Task: estimate the r2SCAN result for a self-trapped hole polaron in Ba₂CaUO₆ (No. 12).
Answer: trapping energy 0.39 eV, level energy relative to the VBM (E − E_VBM) 1.02 eV and distortion energy E_dist 0.63 eV

Task: estimate the r2SCAN result for a dilute Y impurity in Sc₃Mg₂In (No. 164) (remark: it replaces Sc; with a chemical potential of -0.1 eV for the replaced atom).
Answer: impurity solution energy relative to its pure element -0.15 eV

Q: What does HSE06 give for Al substituting for Zn in Cd₄ZnSe₅ (No. 160)?
A: The transition level ε(+/0) measured from the VBM is 1.55 eV and the transition level ε(+/0) measured down from the CBM is 0.02 eV.

Q: What does HSE06 give for Au migration by the interstitial mechanism in In2O3 (bixbyite, charge +1) (remark: this method missed its lab check)?
A: The 3D migration barrier is 0.93 eV.

Task: estimate the HSE06 result for the (130) BaYCuSe₃ surface (No. 63) (Cu-terminated, with Ba beneath, from the bulk band edges).
Answer: CBM depth below vacuum 2.73 eV

Task: estimate the r2SCAN result for the (001) MoN surface (No. 62) (N-terminated, with Mo beneath).
Answer: mean in-plane tensile surface stress -4.6 N/m

Q: What does RPA+ on r2SCAN's orbitals give for Fe migration by the interstitial mechanism in Al2O3 (θ-phase, charge +1, unpaired electrons: 3) (remark: this method missed its lab check)?
A: The energy barrier to migration along [0 1 0] is 0.23 eV.

Q: What does r2SCAN+rVV10 with HSE06 band edges give for Cl on O's site in Li2C6H4O8S2·2H2O (P-1) (site 2i at 0.11 0.86 0.65)?
A: The unpaired electron number in the q = +1 state is 0.00, the unpaired electron number in the q = 0 state is 1 and the unpaired electron number in the q = -1 state is 0.00.

Task: estimate the r2SCAN with HSE06 band edges result for Nd substituting for Ag in Ag₂GeO₃ (No. 19) (Wyckoff 4a, (x, y, z) = (0.09, 0.13, 0.62), μi fixed by the compound's decomposition products) (remark: further charges may be stable).
Answer: defect formation energy of the +2 charge state for EF at the valence band edge 0.66 eV

Task: estimate the HSE06 result for Sr substituting for Ag in BaAg₂PdF₆ (No. 12).
Answer: transition level ε(+/0) measured from the VBM 1.76 eV and transition level ε(+/0) measured down from the CBM 1.54 eV

Q: What does r2SCAN give for the (100) surface of lammerite (Cu3(AsO4)2) (P21/c) (ending in Cu over half a plane of O and O)?
A: The magnetic moment within the atomic spheres of the uppermost Cu atoms is 0.63 μB.

Task: estimate the r2SCAN result for the (011) surface of α-Ca(BH4)2 (Fddd) (ending in B over 3 H).
Answer: outward relaxation of surface B atoms relative to the slab center -0.15 angstrom